Calculated properties

When the reaction Hf(NEtMe)4 → C12H31HfN4* + H* (by C-H scission; Hf(NEtMe)4 = tetrakis(ethylmethylamido)hafnium) on bare Cu(100) (1.01 nm² cell) is calculated with r2SCAN+rVV10 (remark: crowded by its periodic images), the partial charge of the reacting Cu atom at the transition state from Bader analysis is 0.17 e, the partial charge of the reacting C atom at the transition state from Bader analysis is 0.31 e and the partial charge of the reacting H atom at the transition state from Bader analysis is -0.17 e.